PBEsol gives MoAl5 (space group R-3c) an electronic DOS in a window of about ±0.4 eV centered on the Fermi energy of 0.273 states/eV per atom.

HSE06 predicts that monoclinic AuAgSr2PSb (space group Cm) (remark: doubtful) has an electronic DOS in a window of about ±0.4 eV centered on the Fermi energy of 0.045 states/eV per atom.

SCAN gives trigonal GeSi5C5Sn (space group P3m1) (+0.8% biaxial strain parallel to (0001)) an electronic DOS in a window of about ±0.4 eV centered on the Fermi energy of 0.099 states/eV per atom.

MS-B86bl predicts that K3WS4 (space group I-43m) has an electronic DOS in a window of about ±0.4 eV centered on the Fermi energy of 0.582 states/eV per atom.

HSEsol predicts that hexagonal Si5C (space group P-6m2) (-3% uniaxial deformation along [1-100], cell otherwise fixed) has an electronic DOS in a window of about ±0.4 eV centered on the Fermi energy of 0.084 states/eV per atom, a strain energy of 9.409 meV atom⁻¹ and a stress along the uniaxial loading direction (positive for tension) of -5.899 GPa.

r²SCAN+SOC predicts that orthorhombic ordered Ba0.5Ca0.5NbB4 (space group Immm) has an electronic DOS in a window of about ±0.4 eV centered on the Fermi energy of 0.264 states/eV per atom.

r²SCAN+SOC gives orthorhombic V6CN5 (space group Amm2) (constrained to the Ta6CN5 lattice) an electronic DOS in a window of about ±0.4 eV centered on the Fermi energy of 0.314 states/eV per atom.

rev-vdW-DF2 predicts that orthorhombic VCu2Te2S2 (space group Cmm2) has an electronic DOS in a window of about ±0.4 eV centered on the Fermi energy of 0.492 states/eV per atom, a max. Γ phonon freq. (computed cell) of 471.6 1/cm and a mixing enthalpy with respect to P-42m Cu2VS4 and P-42m Cu2VTe4 of -26.77 meV atom⁻¹.

optB88-vdW gives monoclinic In4AuAgNi2Cu2 (space group Cm) an electronic DOS in a window of about ±0.4 eV centered on the Fermi energy of 0.417 states/eV per atom.

r²SCAN+SOC predicts that NbZr5C6 (space group P-3m1) has an electronic DOS in a window of about ±0.4 eV centered on the Fermi energy of 0.205 states/eV per atom.

PBEsol predicts that hexagonal Al5Ti (space group P6322) has an electronic DOS in a window of about ±0.4 eV centered on the Fermi energy of 0.717 states/eV per atom, a spin polarisation in the vicinity of the Fermi level of -4.47 % and a maximum atom-resolved spin moment of 0.399 μB.

PBEsol gives Pt4Ni (space group I4/m) an electronic DOS in a window of about ±0.4 eV centered on the Fermi energy of 1.545 states/eV per atom, a spin polarisation in the vicinity of the Fermi level of -15.87 %, a max. Γ phonon freq. (computed cell) of 204.2 1/cm and a maximum atom-resolved spin moment of 0.552 μB.

r²SCAN predicts that Cd2MnO3 (space group P63mc) (remark: not the ground state) has an electronic DOS in a window of about ±0.4 eV centered on the Fermi energy of 0.096 states/eV per atom and a spin polarisation in the vicinity of the Fermi level of 65.32 %.

HSE06 gives monoclinic HgSn5Se6 (space group C2/m) an electronic DOS in a window of about ±0.4 eV centered on the Fermi energy of 0.183 states/eV per atom.

r²SCAN gives Mg2ScWS3O3 (space group P1) an electronic DOS in a window of about ±0.4 eV centered on the Fermi energy of 0.240 states/eV per atom, a max. Γ phonon freq. (computed cell) of 906.6 1/cm and a mixing enthalpy with respect to R3 Mg2ScWO6 and R3 Mg2ScWS6 of 82.92 meV atom⁻¹.

LDA gives Hf2ZrGa3Al6 (space group Fmmm) an electronic DOS in a window of about ±0.4 eV centered on the Fermi energy of 0.321 states/eV per atom.

r²SCAN predicts that antiperovskite Co3ZnN has an electronic DOS in a window of about ±0.4 eV centered on the Fermi energy of 0.615 states/eV per atom, a spin polarisation in the vicinity of the Fermi level of -50.08 %, a max. Γ phonon freq. (computed cell) of 653.6 1/cm and a maximum atom-resolved spin moment of 1.226 μB.

PBEsol gives Nb5MoC3N3 (space group P3m1) an electronic DOS in a window of about ±0.4 eV centered on the Fermi energy of 0.377 states/eV per atom, a modulus of rigidity (Hill average) of 182.6 GPa, a Young's modulus (Voigt–Reuss–Hill average) of 463.0 GPa, an elastic stiffness coefficient c11 of 596.3 GPa, an elastic stiffness coefficient c12 of 206.2 GPa and an elastic stiffness coefficient c13 of 184.5 GPa.

r²SCAN-L predicts that tetragonal ZrScSi2As2 (space group P4mm) has an electronic DOS in a window of about ±0.4 eV centered on the Fermi energy of 0.532 states/eV per atom.

r²SCAN predicts that monoclinic LaSr3O4 (space group C2/m) has an electronic DOS in a window of about ±0.4 eV centered on the Fermi energy of 0.223 states/eV per atom and a max. Γ phonon freq. (computed cell) of 378.0 1/cm.

HSE06 gives Sc2HfIn (space group P4/mmm) an electronic DOS in a window of about ±0.4 eV centered on the Fermi energy of 0.737 states/eV per atom and a max. Γ phonon freq. (computed cell) of 243.9 1/cm.

PBEsol gives monoclinic Bi2YLa (space group C2/m) an electronic DOS in a window of about ±0.4 eV centered on the Fermi energy of 0.190 states/eV per atom.

TM gives ScNbGe (space group P4/nmm) an electronic DOS in a window of about ±0.4 eV centered on the Fermi energy of 0.750 states/eV per atom.

OFR2 predicts that tetragonal PbSnHf4As6 (space group I-42m) (+0.8% biaxial strain parallel to (100)) (remark: doubtful) has an electronic DOS in a window of about ±0.4 eV centered on the Fermi energy of 0.400 states/eV per atom.

MN15-L gives monoclinic MoTeS4 (space group P2/m) an electronic DOS in a window of about ±0.4 eV centered on the Fermi energy of 0.155 states/eV per atom, a spin polarisation in the vicinity of the Fermi level of 74.75 % and a maximum atom-resolved spin moment of 2.261 μB.

PBEsol gives orthorhombic Ga3Rh6Zr2Hf (space group Immm) (P = 7.5 GPa) an electronic DOS in a window of about ±0.4 eV centered on the Fermi energy of 0.293 states/eV per atom.

AM05 predicts that CuInGe2O6 (space group R3) has an electronic DOS in a window of about ±0.4 eV centered on the Fermi energy of 0.673 states/eV per atom.

PBEsol gives rhombohedral In6Au2CuPd3 (space group R-3) an electronic DOS in a window of about ±0.4 eV centered on the Fermi energy of 0.406 states/eV per atom, a max. Γ phonon freq. (computed cell) of 208.6 1/cm and a mixing enthalpy with respect to P-3m1 PdAuIn2 and P-3m1 PdCuIn2 of 8.164 meV atom⁻¹.

WC predicts that tetragonal Sn4NiPd (space group P4/mmm) has an electronic DOS in a window of about ±0.4 eV centered on the Fermi energy of 0.422 states/eV per atom.

LDA predicts that tetragonal ordered SrCdSi0.25Ge0.75 (space group I4mm) has an electronic DOS in a window of about ±0.4 eV centered on the Fermi energy of 0.275 states/eV per atom.

vdW-DF3-opt1 gives orthorhombic Nb5Si (space group Cmmm) an electronic DOS in a window of about ±0.4 eV centered on the Fermi energy of 0.880 states/eV per atom.

LDA predicts that monoclinic WMgSe4 (space group P2/c) has an electronic DOS in a window of about ±0.4 eV centered on the Fermi energy of 0.327 states/eV per atom.